First-principles data

compound & symmetry & system & theory & remark & result \\
\hline
LuAlTa$_2$O$_8$ & P2, No. 3 & - & SevenNet-l3i5 (machine-learned potential) & - & shear modulus (Hill average) 66.40 GPa; Young's modulus (Hill average) 177.8 GPa; Poisson's ratio (Hill average) 0.339; longitudinal speed of sound in a polycrystal 5.732 km/s; transverse speed of sound in a polycrystal 2.830 km/s; elastic Debye temperature 418.5 K \\
SnPbO$_3$ & Amm2, No. 38 & -3.6% biaxial (001) strain at constant perpendicular cell length & GLLB-SC & - & mean electron effective mass 0.35 m_e \\
hausmannite (Mn$_3$O$_4$) & - & uniaxial ε_[001] = -2.25%, ε$_⊥$ = 0 & MACE-MPA-0 (machine-learned potential) & not the ground state & energy relative to the unstrained cell 2.825 meV/atom; uniaxial stress, positive in tension -3.443 GPa \\
Nb$_2$HfSi$_6$ & C222, No. 21 & - & PET-OMat-S (machine-learned potential) & - & lowest optical phonon at the zone centre (negative if imaginary) 108.8 cm⁻¹ \\
Cs$_2$FI & R$\bar{3}$m, No. 166 & - & revPBE+D3(BJ) & - & volume 41.4 Å³/atom \\
BAl$_2$N$_3$ & P3m1, No. 156 & P = 12 GPa & DFT-PBEsol & - & computed smallest direct gap 3.919 eV \\
PdAg$_3$Cu$_2$Sn$_2$ & Pm, No. 6 & - & PET-MAD-S 1.6 (machine-learned potential) & - & formation energy -0.03 eV/atom \\
hcp Cu & P63/mmc & - & PET-OMat-S (machine-learned potential) & without LO-TO splitting & highest zone-center phonon frequency 245 cm-1 \\
MnFe2Pt & Pmm2 & +3% biaxial strain in the (100) plane & DFT-PBE & - & lattice constant a 2.943 Å; lattice constant b 4.285 Å; lattice constant c 8.591 Å; density 11.09 g/cm³; mean distance to the nearest neighbour 2.568 Å; shortest distance from Fe to its first shell of neighbours 2.510 Å \\
PbC3O8 & Cmmm & - & HSE03 & - & computed band gap 0.00 eV \\
Mg2HfNbO6 & P4/mmm & - & DFT-PBEsol & - & formation energy -2.43 eV/atom \\
Ba$_2$TiSnO$_6$ & Pmm2, No. 25 & P = 6 GPa & DFT-PBE & - & lattice constant a 4.062 Å; lattice constant b 8.079 Å; lattice constant c 4.109 Å; density 6.615 g/cm³; mean distance to the nearest neighbour 2.137 Å; shortest distance from Sn to its first shell of neighbours 2.031 Å \\
SrAu$_2$As$_2$ & P4/nmm, No. 129 & - & DFT-PBEsol & - & volume 21.6 Å³/atom \\
Ba$_3$Sr$_3$Mn$_2$N$_6$ & P$\bar{6}$, No. 174 & - & revPBE & - & density of states within about 0.4 eV of the Fermi level 0.432 states/eV per atom; spin polarisation near the Fermi level 62.86 %; largest spin moment on one atom 1.177 μB \\
Ni$_9$Sn$_2$Sb & I4/mmm, No. 139 & ε_[100] = +3%, uniaxial & DFT-PBE & - & energy relative to the unstrained cell 4.286 meV/atom; uniaxial stress, positive in tension 3.419 GPa \\
SnSi$_5$Ge$_6$ & Cm, No. 8 & - & GFN1-xTB (tight binding) & without LO-TO splitting & highest zone-center phonon frequency 342 cm-1 \\